Simulation summary

## As on Ga's site near the interface of HfO2 on GaAs(110), 4.9 Å into the GaAs from interface 2, the lower (110) face of GaAs against HfO2, at a site bonded to 4 As
HSE06 results
remark: one site in one model
net spin moment, q = 0: 0.00 μ_B
closest-neighbor bond length of the As atom, to another As, charge state 0: 2.535 Å
IAO atomic charge of As for the defect in charge state 0: 0.17 e

## V_Si near the interface of SiO2 on the 4H polytype of SiC, (11-20) face, 4-fold C-coordinated site in 4H-SiC, 2.3 Å away from interface 1
HSE06 results
remark: one site in one model; the defect moves or rebonds away from this site; its rebonding leaves an atom further out short of a bond
net spin moment, q = +1: 1 μ_B
d(C–C), shortest across the vacancy in the +1 charge state: 1.53 Å
maximum on-site spin moment from Hirshfeld partitioning, on C, charge state +1: 0.47 μ_B

## 2% biaxially tensile-strained free-standing ML 2H-WSe2 containing one P_Se defect
HSE06 results
remark: such sites, shapes and spins missed their lab check
overall spin moment when the charge is -1: 0.0 μ_B
distance from P to the nearest W atom, charge state q = -1: 2.45 Å
Bader charge of P for the defect in charge state -1: -0.64 e

## near-interfacial O vacancy in the Al2O3/In0.5Ga0.5As(001) heterostructure (As-terminated substrate), 1.8 Å deep in a-Al2O3 from interface 1 (top As-terminated (001) surface of In0.5Ga0.5As), 4-fold Al-coordinated site
HSE06 results
remark: one site in one model
net spin moment, q = -1: 1 μ_B
d(Al–Al), shortest across the vacancy in the -1 charge state: 2.61 Å
maximum on-site spin moment from Hirshfeld partitioning, on Al, charge state -1: 0.18 μ_B

## substitutional B on the Si site with added H near the HfO2/Si(001) interface, interface 1 (HfO2 on the upper Si(001) face), 8.6 Å into the Si
HSE06 results
remark: one site in one model; the passivant doesn't stay bonded at the defect
net spin moment, q = -2: 0.00 μ_B

## substitutional N on an O site with added F near the amorphous SiO2/amorphous InGaZnO4 interface, 3.0 Å into the a-InGaZnO4 from interface 1
HSE06 results
remark: one site in one model; its depth differs with its charge
net spin moment, q = +6: 0.00 μ_B

## substitutional N on an O site with added H near the amorphous Al2O3/amorphous InGa3Zn2O8 interface, 6.3 Å into the a-InGa3Zn2O8 from interface 1
HSE06 results
remark: one site in one model
net spin moment, q = +2: 0.00 μ_B

## N vacancy with 2 H atoms added near the interface between Si3N4 and the polar faces of GaN, 6.0 Å deep in GaN, interface 2, N-face (000-1) GaN/Si3N4
HSE06 results
remark: one site in one model
net spin moment, q = -1: 0.00 μ_B

## Ga dangling bond with three N back-bonds plus an added Br atom near the interface between SiO2 and the polar faces of GaN, 0.7 Å deep in GaN, interface 1, Ga-face (0001) GaN/SiO2
HSE06 results
remark: one site in one model; the passivant doesn't stay bonded at the defect; the defect moves or rebonds away from this site
net spin moment, q = -1: 1 μ_B
minimum bond length at the Br atom (Br–Ga bond), charge state -1: 2.397 Å
IAO atomic charge of Br for the defect in charge state -1: -0.04 e
maximum on-site spin moment from Hirshfeld partitioning, on Ga, charge state -1: 0.51 μ_B

## a Si vacancy with added 3 H near the interface of Si2N2O on Si(001), 3.5 Å into the Si from interface 1
HSE06 results
remark: one site in one model
net spin moment, q = -1: 0.00 μ_B

## SiO2/Si0.75Ge0.25(001) strained to Si, Si dangling bond (backed by two Si and one Ge, a centre of the Pb family) with Al in place of the Si near the interface, located in Si0.75Ge0.25, interface 1 at a distance of 0.9 Å
HSE06 results
remark: one site in one model
net spin moment, q = 0: 0.00 μ_B
minimum bond length at the Al atom (Al–Si bond), charge state 0: 2.360 Å
IAO atomic charge of Al for the defect in charge state 0: 0.23 e

## interstitial H near the interface of SiO2 on Si(001) (model 2), 1.1 Å into the Si from interface 1, bonded to 2 Si at charge +1, bonded to 1 Si at charge -1
HSE06 results
remark: one site in one model
net spin moment, q = 0: 1 μ_B
minimum bond length at the H atom (H–Si bond), charge state 0: 1.532 Å
IAO atomic charge of H for the defect in charge state 0: -0.16 e
maximum on-site spin moment from Hirshfeld partitioning, on Si, charge state 0: 0.38 μ_B